First-principles data

Calculations on ZrNb4C4 in I4/m with PBEsol yield a volume of 12.5 Å³/atom.

With PBEsol, we obtain for ZrAl2PbO6 in R32 a volume of 10.4 Å³/atom.

Calculations on GaCo2Hf in P4_2/mmc with PET-OMat-S (machine-learned potential) yield a shear modulus (Hill average) of 67.02 GPa, a Young's modulus (Hill average) of 174.9 GPa, a highest zone-centre vibration of the computed cell of 235.5 cm⁻¹, an energy relative to the Fm-3m order of 110.5 meV/atom, a Poisson's ratio (Hill average) of 0.305 and a longitudinal speed of sound in a polycrystal of 4.673 km/s.

Calculations on MgCdTe2 in Pmn21 with r2SCAN yield a volume of 34.5 Å³/atom.

Calculations on BiLiRb2F6 in Fm-3m with HSE06 yield a formation energy of -2.71 eV/atom.

With DD-r²SCANH, we obtain for C16H11BrO in P2_1/c a calculated band gap of 3.80 eV.

Calculations on W2HfTa in Fm-3m with r2SCAN yield a density of 17.26 g/cm³, a mean distance to the nearest neighbour of 2.832 Å, a lattice constant a of 6.541 Å and a mean distance from the Hf site to its 8 nearest neighbours of 2.832 Å.

With PBEsol, we obtain for ordered Sn0.375Ge0.375Si0.25 in R3m a calculated band gap of 0.00 eV.

Calculations on Cu4Ti3 in I4/mmm with PBEsol+SOC yield a net magnetic moment of 0.06 μB/atom.

With optPBE-vdW, we obtain for GaRh in P2_13 (-1% biaxial strain in the (001) plane) an energy relative to the unstrained cell of 2.548 meV/atom and a mean in-plane stress, positive in tension of -2.625 GPa.

With HSE06, we obtain for ZnCu2CdSc4 in R-3m a volume of 19.0 Å³/atom.

Calculations on HgTe in P63/mmc (at 0.5 GPa) with vdW-DF2 (remark: doubtful) yield a mean Fermi velocity of 2.536 10⁵ m/s.

With PBEsol, we obtain for SrPd5Ge2 in Immm (at 12 GPa) a density of states within about 0.2 eV of the Fermi level of 0.355 states/eV per atom.

With PBEsol, we obtain for tetragonal lithium lutetium fluoride (started as C2/c) a formation energy of -3.72 eV/atom.

Calculations on BaHfAs2O8 in P-3m1 (on the lattice of BaHfV2O8) with r2SCAN yield a shear modulus (Hill average) of 39.35 GPa, a Young's modulus (Hill average) of 98.07 GPa, an elastic constant C11 of 152.3 GPa, an elastic constant C12 of 65.93 GPa and an elastic constant C13 of 23.85 GPa.

Calculations on Al5In2P3As4 in R3m (at 1 GPa) with PBEsol yield a hole mass (harmonic mean over directions) of 0.245 m_e.

Calculations on Mo2ReSe4Te2 in P3m1 with r²SCAN+rVV10 yield a net magnetic moment of 0.10 μB/atom.

Calculations on Ga2Fe12SiGe in I4/mmm (no spin) with PBEsol yield a density of 8.777 g/cm³ and a mean distance to the nearest neighbour of 2.452 Å.

Calculations on Ga3AlN3P in R3m with evGW@r²SCAN yield a calculated smallest direct gap of 1.155 eV.

With HSE06, we obtain for ZnNi2Ti in P4/mmm a density of states within about 0.2 eV of the Fermi level of 0.528 states/eV per atom and a mean Fermi velocity of 4.720 10⁵ m/s.

Calculations on Mo3S5Te in P3m1 with TM yield a density of states within about 0.2 eV of the Fermi level of 0.371 states/eV per atom.

Calculations on carbon dioxide-III in Cmce (at 6 GPa) with r²SCAN+D3(BJ) yield a hole mass (harmonic mean over directions) of 2.050 m_e.

In the lab, Ni3Al (L1_2, Pm-3m) shows a Young's modulus of 203.1 GPa. In the lab, Ni3Al (Pm-3m) shows a Poisson's ratio of 0.305 (polycrystal, 298 K). In the lab, Ni3Al (γ', Pm-3m) shows a shear modulus of 77 GPa (polycrystalline average). With HSE03, we obtain for trinickel aluminide in Cmmm a density of states within about 0.2 eV of the Fermi level of 0.481 states/eV per atom, a shear modulus (Hill average) of 71.24 GPa, a Young's modulus (Hill average) of 190.0 GPa, an energy relative to the Pm-3m structure of 159.6 meV/atom, a Poisson's ratio (Hill average) of 0.333 and a longitudinal speed of sound in a polycrystal of 6.111 km/s.

Calculations on beta-acetonitrile (C2H3N) (at 3 GPa) with PBEsol+D3(BJ) yield a calculated smallest direct gap of 5.731 eV.

Calculations on InNiMg5 in P4/mmm (-1.5% biaxial strain in the (001) plane) with PBEsol yield a density of states within about 0.2 eV of the Fermi level of 0.401 states/eV per atom and a mean in-plane stress, positive in tension of -0.485 GPa.

Calculations on ZrSi3C4 in Amm2 with revTPSS yield a calculated smallest direct gap of 1.571 eV.

Calculations on Pt12NbZrSb2 in I4/mmm with PET-OMat-S (machine-learned potential) yield a lowest optical phonon at the zone centre (negative if imaginary) of 36.00 cm⁻¹.

With rev-vdW-DF2, we obtain for Hf3S5Te in P3m1 a formation energy of -1.57 eV/atom.

Calculations on SiI3At in Pmn21 with rev-vdW-DF2 yield a mean electron effective mass of 1.33 m_e.

With r2SCAN, we obtain for MoMn2N in R3m (+2% biaxial strain in the (11-20) plane, other dimensions held) a net magnetic moment of 1.18 μB/atom.

Calculations on Ca3PBrCl2 in P4/mmm with r2SCAN yield an elastic constant C33 of 104.8 GPa, an elastic constant C44 of 22.23 GPa, a Poisson's ratio (Hill average) of 0.224, a longitudinal speed of sound in a polycrystal of 5.540 km/s, a transverse speed of sound in a polycrystal of 3.305 km/s and an elastic Debye temperature of 362.2 K.

With MACE-MPA-0+D3(BJ) (machine-learned potential), we obtain for AlGaTe3 in Cmc2_1 a lowest optical phonon at the zone centre (negative if imaginary) of 36.15 cm⁻¹.